Computed values

Compound  Space group  System  Theory  Remark  Result
CdTe  -  antimony at the cadmium position, overall spin moment 1 μB when the defect charge is +2, 0 μB when it is +1  DFT-r2SCAN  one charge would lose its carrier to a band  ΔQ (+2/+1) 2.88 amu^½ Å; largest single-atom relaxation between charge states +2 and +1 0.09 Å
ordered Hf<sub>0.5</sub>Zr<sub>0.5</sub>O<sub>2</sub>  Pc, No. 7  tungsten at the hafnium position next to a hydrogen interstitial, spin state with total moment 1 μB for defect charge +2 and 2 μB for defect charge +1, metastable form of the defect at charge +1  DFT-r2SCAN  the pair isn't bound at some charges  ΔQ (+2/+1) 1.53 amu^½ Å; largest single-atom relaxation between charge states +2 and +1 0.11 Å
β-Ga2O3  C2/m  C on O's site next to a vacancy of O, on the O site with 3 Ga neighbours at a mean 1.91 Å and the O site with 4 Ga neighbours at a mean 2.01 Å, net spin 1 μB at charge +1 and 0 μB at charge 0, in a metastable form at charge 0  DFT-r2SCAN  one charge is never the lowest (negative U)  ΔQ (+1/0) 3.69 amu^½ Å; largest single-atom relaxation between charge states +1 and 0 0.42 Å
polar orthorhombic HfO<sub>2</sub>  Pca2<sub>1</sub>, No. 29  lanthanum at the hafnium position, overall spin moment 3 μB when the defect charge is +2, 2 μB when it is +1  HISS  the same atoms are lower as another defect; the spin is unsure  ΔQ (+2/+1) 3.32 amu^½ Å; largest single-atom relaxation between charge states +2 and +1 0.19 Å
O vacancy near the interface of Hf<sub>0.5</sub>Zr<sub>0.5</sub>O<sub>2</sub> on SiO<sub>2</sub> on Si(001)  -  1.1 Å into the amorphous Hf0.5Zr0.5O2 from interface 2, the first interface of SiO2 with Hf0.5Zr0.5O2, at a site bonded to 1 Hf + 2 Zr  DFT-HSE06  one site in one model; a metastable level; this method missed its lab check  ΔQ (+1/0) 4.8 amu^½ Å
4H-SiC  -  hydrogen interstitial next to an oxygen interstitial, spin state with total moment 1 μB for defect charge 0 and 0 μB for defect charge -1, metastable form of the defect at charge -1  DD-r²SCAN  one charge is never the lowest (negative U)  ΔQ (0/-1) 2.09 amu^½ Å; largest single-atom relaxation between charge states 0 and -1 0.29 Å
rutile SnO2  P42/mnm  Ca on Sn's site, net spin 3 μB at charge +1 and 2 μB at charge 0  HISS  the spin is unsure  ΔQ (+1/0) 3.18 amu^½ Å; largest single-atom relaxation between charge states +1 and 0 0.17 Å
MgO  -  scandium at the magnesium position, overall spin moment 0 μB when the defect charge is +1, 1 μB when it is 0  DFT-HSE06  -  ΔQ (+1/0) 1.15 amu^½ Å; largest single-atom relaxation between charge states +1 and 0 0.11 Å
sulfur on the oxygen site near the a-HfO<sub>2</sub>/1L-MoS<sub>2</sub> interface  -  site in the amorphous HfO<sub>2</sub> film, 0.9 Å off interface 2, CN = 3 (Hf)  HSE06+D3(BJ)  one site in one model; a nearby site is lower; a lower state of another sort isn't counted; includes a wider rearrangement of the stack; this method missed its lab check; includes rebonding  ΔQ (+2/0) 20.0 amu^½ Å
sapphire (Al<sub>2</sub>O<sub>3</sub>)  -  tantalum at the aluminum position, overall spin moment 3 μB when the defect charge is -1, 2 μB when it is -2  DFT-r2SCAN  -  ΔQ (-1/-2) 6.38 amu^½ Å; largest single-atom relaxation between charge states -1 and -2 1.08 Å
monoclinic ZrO<sub>2</sub>  -  gold at the zirconium position, overall spin moment 1 μB when the defect charge is -4, 0 μB when it is -5  DFT-r2SCAN  it has rearranged away from the named sites; one charge is never the lowest (negative U); an unsure charge correction  ΔQ (-4/-5) 4.77 amu^½ Å; largest single-atom relaxation between charge states -4 and -5 0.38 Å
AlN  -  antimony at the nitrogen position, overall spin moment 0 μB when the defect charge is 0, 1 μB when it is -1  DFT-HSE06  -  ΔQ (0/-1) 2.33 amu^½ Å; largest single-atom relaxation between charge states 0 and -1 0.19 Å
bixbyite In<sub>2</sub>O<sub>3</sub>  -  selenium at the oxygen position, overall spin moment 0 μB when the defect charge is +6, 1 μB when it is +5  DFT-r2SCAN  it has rearranged away from the named sites; one charge is never the lowest (negative U); an unsure charge correction  ΔQ (+6/+5) 7.32 amu^½ Å; largest single-atom relaxation between charge states +6 and +5 1.26 Å
N-vacancy defect near the interface between Si<sub>2</sub>N<sub>2</sub>O and Si(001)  -  site in the amorphous Si<sub>2</sub>N<sub>2</sub>O film, 1.4 Å off interface 1, CN = 3 (Si)  DFT-HSE06  one site in one model; one charge is only metastable; includes a wider rearrangement of the stack; this method missed its lab check; includes rebonding  ΔQ (+1/-1) 18.6 amu^½ Å
Hf_Si point defect near the HfO<sub>2</sub>/Si(001) interface  -  1.3 Å into the Si from interface 2, the lower (001) face of Si against HfO2, at a site bonded to 4 Si  DFT-HSE06  one site in one model; includes a wider rearrangement of the stack; includes rebonding  ΔQ (0/-2) 13.1 amu^½ Å
As vacancy near the interface of pseudomorphic Al<sub>0.25</sub>Ga<sub>0.75</sub>As on GaAs(001)  -  6.4-Å depth into GaAs relative to interface 1, bonded to 4 Ga atoms  DFT-HSE06  one site in one model; the defect moves or rebonds away from this site; not converged with the cell's size; this method missed its lab check; includes rebonding  ΔQ (-1/-3) 21.6 amu^½ Å